Computed values

| Crystal | Case | Method | Remark | Result |
|---|---|---|---|---|
| amorphous gallium-tin oxide with a cation ratio of Ga:Sn = 1:1 | - | r2SCAN meta-GGA | a learned potential made the glass; not checked against measurements | mean Bader charge on Ga 1.98 e; mean Bader charge on Sn 2.56 e; mean Bader charge on O -1.30 e |
| GaN, layered hexagonal, buckling suppressed by constraint, Fe dopant on 4.17% of cation sites | stress-free, one quasi-random Ga46Fe2N48 cell | r2SCAN+rVV10 | - | mean Bader charge on Ga atoms 1.71 e; mean Bader charge on Fe atoms 1.54 e; mean Bader charge on N atoms -1.70 e |
| layered hexagonal (held flat) GaN with Mg on 16.7% of the cation sites and Si on 16.7% of the cation sites | clamped to the wurtzite phase's (0001) plane at -2% biaxial strain, one quasi-random Ga32Mg8Si8N48 cell | r2SCAN+rVV10 | - | mean Bader charge on Ga atoms 1.67 e; mean Bader charge on Mg atoms 1.70 e; mean Bader charge on Si atoms 3.14 e; mean Bader charge on N atoms -1.92 e |
| layered hexagonal (held flat) GaN with Zn on 16.7% of the cation sites and Ti on 16.7% of the cation sites | clamped to the wurtzite phase's (0001) plane at +2% biaxial strain, one quasi-random Ga32Zn8Ti8N48 cell | r2SCAN+rVV10 | - | mean Bader charge on Ga atoms 1.70 e; mean Bader charge on Zn atoms 1.14 e; mean Bader charge on Ti atoms 2.05 e; mean Bader charge on N atoms -1.66 e |
| Mg/Mo co-doped zinc-blende GaN (6.25% Mg and 2.08% Mo, as fractions of cation sites) | stress-free, one quasi-random Ga44Mg3MoN48 cell | r2SCAN+rVV10 | - | mean Bader charge on Ga atoms 1.65 e; mean Bader charge on Mg atoms 1.69 e; mean Bader charge on Mo atoms 2.25 e; mean Bader charge on N atoms -1.66 e |
| Be/Ge co-doped zinc-blende GaN (12.5% Be and 12.5% Ge, as fractions of cation sites) | stress-free, one quasi-random Ga36Be6Ge6N48 cell | r2SCAN+rVV10 | - | mean Bader charge on Ga atoms 1.65 e; mean Bader charge on Ge atoms 2.05 e; mean Bader charge on Be atoms 1.73 e; mean Bader charge on N atoms -1.71 e |
| GaN, layered hexagonal, buckling suppressed by constraint, In dopant on 8.33% of cation sites | clamped to the wurtzite phase's (0001) plane at 0% biaxial strain, one quasi-random Ga44In4N48 cell | r2SCAN+rVV10 | - | mean Bader charge on Ga atoms 1.69 e; mean Bader charge on In atoms 1.66 e; mean Bader charge on N atoms -1.69 e |